C₈H₂₀Br₂CoN₄O₄ [P2₁/c] was studied in r2SCAN+rVV10 shifted to the HSE06 gap, where its direct absorption onset at α = 1 μm⁻¹ equals 4.97 eV, its calculated absorption onset energy minus bandgap equals 0.89 eV, its direct absorption onset at α = 10 μm⁻¹ equals 6.35 eV, its absorption coefficient at 589 nm from direct transitions equals 0.00 per μm and its ideal PCE at 0.5 μm absorber thickness (direct transitions only) equals 0.0 %.
Within r2SCAN shifted to the HSE06 gap, Cd₂ZrSnO₆ [R3] is found to have a direct absorption onset at α = 1 μm⁻¹ of 4.31 eV, a calculated absorption onset energy minus bandgap of 0.61 eV, a direct absorption onset at α = 10 μm⁻¹ of 4.87 eV, an absorption coefficient at 589 nm from direct transitions of 0.00 per μm and an ideal PCE at 0.5 μm absorber thickness (direct transitions only) of 0.1 %.
KCu₄MgV₃O₁₃ [P2₁/m] was studied in r2SCAN shifted to the HSE06 gap, where its direct absorption onset at α = 1 μm⁻¹ equals 3.37 eV, its calculated absorption onset energy minus bandgap equals 0.09 eV, its direct absorption onset at α = 10 μm⁻¹ equals 3.75 eV, its absorption coefficient at 589 nm from direct transitions equals 0.00 per μm and its ideal PCE at 0.5 μm absorber thickness (direct transitions only) equals 1.9 %.
Within r2SCAN+U shifted to the HSE06 gap, Fe₂ZrO₅ [Cmcm] is found to have a direct absorption onset at α = 1 μm⁻¹ of 3.74 eV, a calculated absorption onset energy minus bandgap of 0.06 eV, a direct absorption onset at α = 10 μm⁻¹ of 3.97 eV, an absorption coefficient at 589 nm from direct transitions of 0.00 per μm and an ideal PCE at 0.5 μm absorber thickness (direct transitions only) of 0.4 %.
Within r2SCAN+U+rVV10 shifted to the HSE06 gap, KFeCl₃ [C2/m] is found to have a direct absorption onset at α = 1 μm⁻¹ of 3.90 eV, a calculated absorption onset energy minus bandgap of 0.06 eV, a direct absorption onset at α = 10 μm⁻¹ of 5.45 eV, an absorption coefficient at 589 nm from direct transitions of 0.00 per μm and an ideal PCE at 0.5 μm absorber thickness (direct transitions only) of 0.1 %.
Within r2SCAN shifted to the HSE06 gap, Ca3Cd(CO3)4 [R32] is found to have a direct absorption onset at α = 1 μm⁻¹ of 5.52 eV, a calculated absorption onset energy minus bandgap of 0.25 eV, a direct absorption onset at α = 10 μm⁻¹ of 6.88 eV, an absorption coefficient at 589 nm from direct transitions of 0.00 per μm and an ideal PCE at 0.5 μm absorber thickness (direct transitions only) of 0.0 %.
Within r2SCAN shifted to the HSE06 gap, LiCaGaF6 [P-31c] is found to have a direct absorption onset at α = 1 μm⁻¹ of 9.30 eV, a calculated absorption onset energy minus bandgap of 0.14 eV, a direct absorption onset at α = 10 μm⁻¹ of 9.73 eV, an absorption coefficient at 589 nm from direct transitions of 0.00 per μm and an ideal PCE at 0.5 μm absorber thickness (direct transitions only) of 0.0 %.
C₉H₈Br₂O₃ [P2₁] was studied in r2SCAN+rVV10 shifted to the HSE06 gap, where its direct absorption onset at α = 1 μm⁻¹ equals 3.43 eV, its calculated absorption onset energy minus bandgap equals 0.19 eV, its direct absorption onset at α = 10 μm⁻¹ equals 3.75 eV, its absorption coefficient at 589 nm from direct transitions equals 0.00 per μm and its ideal PCE at 0.5 μm absorber thickness (direct transitions only) equals 1.5 %.
C₇H₉Cl₄Hg₂NO [P-1] was studied in r2SCAN+rVV10 shifted to the HSE06 gap, where its direct absorption onset at α = 1 μm⁻¹ equals 4.26 eV, its calculated absorption onset energy minus bandgap equals 0.13 eV, its direct absorption onset at α = 10 μm⁻¹ equals 4.84 eV, its absorption coefficient at 589 nm from direct transitions equals 0.00 per μm and its ideal PCE at 0.5 μm absorber thickness (direct transitions only) equals 0.0 %.
RbZn2(BO3)Cl2 [R32] was studied in r2SCAN shifted to the HSE06 gap, where its direct absorption onset at α = 1 μm⁻¹ equals 5.99 eV, its calculated absorption onset energy minus bandgap equals 0.38 eV, its direct absorption onset at α = 10 μm⁻¹ equals 6.69 eV, its absorption coefficient at 589 nm from direct transitions equals 0.00 per μm and its ideal PCE at 0.5 μm absorber thickness (direct transitions only) equals 0.0 %.
Within r2SCAN shifted to the HSE06 gap, BeP₂O₆ (beryllium metaphosphate) [P2₁/c] is found to have a direct absorption onset at α = 1 μm⁻¹ of 8.99 eV, a calculated absorption onset energy minus bandgap of 0.78 eV, a direct absorption onset at α = 10 μm⁻¹ of 9.97 eV, an absorption coefficient at 589 nm from direct transitions of 0.00 per μm and an ideal PCE at 0.5 μm absorber thickness (direct transitions only) of 0.0 %.
Within r2SCAN+rVV10 shifted to the HSE06 gap, C₁₆H₁₄ClNO₄ [P-1] is found to have a direct absorption onset at α = 1 μm⁻¹ of 2.90 eV, a calculated absorption onset energy minus bandgap of 0.03 eV, a direct absorption onset at α = 10 μm⁻¹ of 3.47 eV, an absorption coefficient at 589 nm from direct transitions of 0.00 per μm and an ideal PCE at 0.5 μm absorber thickness (direct transitions only) of 5.5 %.
NaPaCl₆ [R-3] was studied in r2SCAN+rVV10 shifted to the HSE06 gap, where its direct absorption onset at α = 1 μm⁻¹ equals 4.35 eV, its calculated absorption onset energy minus bandgap equals 0.03 eV, its direct absorption onset at α = 10 μm⁻¹ equals 4.61 eV, its absorption coefficient at 589 nm from direct transitions equals 0.00 per μm and its ideal PCE at 0.5 μm absorber thickness (direct transitions only) equals 0.0 %.
Within r2SCAN shifted to the HSE06 gap, BaNd₂In₂O₇ [P4₂/mnm] (remark: 4f levels left out) is found to have a direct absorption onset at α = 1 μm⁻¹ of 4.59 eV, a calculated absorption onset energy minus bandgap of 0.56 eV, a direct absorption onset at α = 10 μm⁻¹ of 5.27 eV, an absorption coefficient at 589 nm from direct transitions of 0.00 per μm and an ideal PCE at 0.5 μm absorber thickness (direct transitions only) of 0.0 %.
Within r2SCAN+U shifted to the HSE06 gap, Ni₂ZrSnO₆ [R3] is found to have a direct absorption onset at α = 1 μm⁻¹ of 4.92 eV, a calculated absorption onset energy minus bandgap of 0.27 eV, a direct absorption onset at α = 10 μm⁻¹ of 5.11 eV, an absorption coefficient at 589 nm from direct transitions of 0.00 per μm and an ideal PCE at 0.5 μm absorber thickness (direct transitions only) of 0.0 %.
VPO₄ (vanadium(III) phosphate) [P6₃mc] was studied in r2SCAN+U shifted to the HSE06 gap, where its direct absorption onset at α = 1 μm⁻¹ equals 3.70 eV, its calculated absorption onset energy minus bandgap equals 0.04 eV, its direct absorption onset at α = 10 μm⁻¹ equals 3.98 eV, its absorption coefficient at 589 nm from direct transitions equals 0.00 per μm and its ideal PCE at 0.5 μm absorber thickness (direct transitions only) equals 0.5 %.